Simulation summary

At the PBEsol + Boltzmann transport level, fcc Cu(110) surface with one F adatom per surface cell (simulation cell covering 108 Å² of surface) (remark: the same calculation in r2SCAN missed its lab check) shows a diffuse scattering fraction 1 - p (0 for specular scattering) of 0.192, a current-direction-averaged slope of film resistivity versus inverse thickness per surface, thick-film limit of 2.51 μΩ cm nm, an excess resistivity × film thickness per surface, thick-film limit, for current flow along [1-10] of 1.73 μΩ cm nm, an excess resistivity × film thickness per surface, thick-film limit, for current flow along [001] of 3.30 μΩ cm nm, an effective diffuse-scattering area per defect of 8.6 Å² and a Δ(ρt)/nd with nd in nm⁻² (clean surface as reference) of 1.13 μΩ cm nm. According to LAK + Boltzmann transport, rough Ir(111) (fcc, 0.75 ML self-adatoms, random lattice sites) (mean over 2 configurations, 102 Å² surface unit cell) (remark: the same calculation in r2SCAN missed its lab check) has a diffuse scattering fraction 1 - p (0 for specular scattering) of 0.845 and an excess resistivity × film thickness per surface, thick-film limit of 5.00 μΩ cm nm. According to PBEsol + Boltzmann transport, CsCl-type RhAl(110) with a thin melt-quenched Ta overlayer (overlayer of 26 atoms/nm², configurational average (n = 2), 100 Å² surface supercell) (remark: the same calculation in r2SCAN missed its lab check on pure metals; a learned potential made the layer; so thin a layer can crystallize, which makes the result depend on the cell; the samples are probably one ordered structure; a wider cell would probably scatter more) has a diffuse scattering fraction 1 - p (0 for specular scattering) of 0.482, a current-direction-averaged slope of film resistivity versus inverse thickness per surface, thick-film limit of 13.35 μΩ cm nm, an excess resistivity × film thickness per surface, thick-film limit, for current flow along [001] of 15.69 μΩ cm nm and an excess resistivity × film thickness per surface, thick-film limit, for current flow along [1-10] of 10.96 μΩ cm nm. According to r2SCAN + Boltzmann transport, the clean, flat (100) facet of CsCl-structured RhAl with Al termination (smallest surface unit cell) (remark: this method missed its lab check on pure metals) has a diffuse scattering fraction 1 - p (0 for specular scattering) of 0.038, an excess resistivity × film thickness per surface, thick-film limit of 1.58 μΩ cm nm, a non-specularity 1 − p of electron scattering, unrelaxed geometry (0 if specular) of 0.039 and an excess resistivity × film thickness per surface, thick-film limit, assuming completely diffuse surface scattering of 41.83 μΩ cm nm.